First-principles data

Q: What does DFT-r2SCAN give for Y2Zn3 [Cmcm, #63]?
A: The bulk elastic modulus is 69 GPa.

Task: estimate the DFT-r2SCAN result for Hf2TaC3 [Immm, #71].
Answer: bulk elastic modulus 278 GPa

Q: What does r²SCAN+rVV10 give for Li2MgSiTe4 [I-4, #82]?
A: The bulk elastic modulus is 29 GPa.

Task: estimate the r²SCAN+rVV10 result for CaBeI4 [P21/c, #14].
Answer: bulk elastic modulus 15 GPa

Task: estimate the DFT-r2SCAN result for Bi2O2(SO3) [P1, #1].
Answer: bulk elastic modulus 49 GPa

Q: What does DFT-r2SCAN give for Cu7InAl6O14 [P63/m, #176]?
A: The bulk elastic modulus is 179 GPa.

Task: estimate the DFT-r2SCAN result for MgTc2O8 [P-3m1, #164].
Answer: bulk elastic modulus 21 GPa

Task: estimate the r²SCAN+rVV10 result for K2Zr3Pd9P7 [P-6].
Answer: bulk elastic modulus 133 GPa

Task: estimate the DFT-r2SCAN result for CoBe4Al [F-43m, #216].
Answer: bulk elastic modulus 161 GPa

Task: estimate the DFT-r2SCAN result for ZnSc3GaAl2O10 [P2/m].
Answer: bulk elastic modulus 191 GPa

Q: What does DFT-r2SCAN give for LiAl7Ta16O48 [Fmmm]?
A: The bulk elastic modulus is 236 GPa.

Task: estimate the r²SCAN+U result for Ca7Mn8BTe8O48 [P1, #1].
Answer: bulk elastic modulus 101 GPa

Measurements on WO3 (P21/c) find a bulk modulus of 27 GPa.
Q: What does DFT-r2SCAN give for WO3 [P63]?
A: The bulk elastic modulus is 51 GPa.

Q: What does DFT-r2SCAN give for RhPd3ZnIn3 [P4/nmm]?
A: The bulk elastic modulus is 146 GPa.

Q: What does DFT-r2SCAN give for Fe3Co4Ga [P4/mmm, #123]?
A: The bulk elastic modulus is 205 GPa.

Q: What does r²SCAN+rVV10 give for Ag2MgGeTe4 [I-42m, #121]?
A: The bulk elastic modulus is 45 GPa.